First-principles data

Compound; Space group; System; Theory; Remark; Result
tetragonal CuHfIr2; P4/mmm; -; r2SCAN; -; volume 14.9 Å³ per atom
CoNiRu4; P4/mmm; -; HSE06; without LO-TO splitting; highest zone-center phonon frequency 269 cm⁻¹
tetragonal P2Ru2Ti; I4/mmm; -; r2SCAN; -; formation energy -0.73 eV per atom
tetragonal AuBaIn3; I4mm; +2% (110) biaxial strain; MS2; -; computed band gap 0.00 eV
Cu3Pt; I4/mmm; -; r2SCAN; -; volume 12.5 Å³ per atom
tetragonal CsKMg4Rb2Sb4; I4mm; -; r2SCAN; -; formation energy -0.74 eV per atom
NbPtAl2; P4/mmm; +1.5% uniaxial strain along [001], other dimensions held; PBEsol; -; "density of states within about 0.2 eV of the Fermi level 0.467 states/eV per atom; mean Fermi velocity 4.216 10⁵ m/s; energy relative to the unstrained cell 2.111 meV/atom; uniaxial stress, positive in tension 2.666 GPa"
monoclinic MoSb4V; Cm; -; TM; -; volume 20.4 Å³ per atom
triclinic BrClI4; P1; -; PBEsol+D3(BJ); -; computed band gap 1.37 eV
hexagonal Co3Ge2Sn; P6/mmm; -; r2SCAN+rVV10; -; density of states within about 0.2 eV of the Fermi level 0.328 states/eV per atom
rhombohedral GaInS2; R3m; ε_[0001] = +0.5%, uniaxial; HSE12; -; computed band gap 2.35 eV
orthorhombic CuSbTe; Pmn2_1; -; PET-OMat-S (machine-learned potential); -; "shear modulus (Hill average) 20.71 GPa; Young's modulus (Hill average) 56.03 GPa; Poisson's ratio (Hill average) 0.353; longitudinal speed of sound in a polycrystal 3.569 km/s; transverse speed of sound in a polycrystal 1.703 km/s; elastic Debye temperature 197.0 K"
Ta2WTiC2; Pm; -; PET-OMat-S (machine-learned potential); -; volume 13.3 Å³ per atom
hexagonal Ir2NiTi3Zn3; P-62m; -; PBEsol; -; resistivity at 300 K 115.3 μΩ cm
orthorhombic AlCu2Ru; Pmmm; -; PBEsol; -; lowest optical phonon at the zone centre (negative if imaginary) 114.8 cm⁻¹
monoclinic CsF6Ge2Na; Pm; -; LDA; -; mean electron effective mass 0.86 electron masses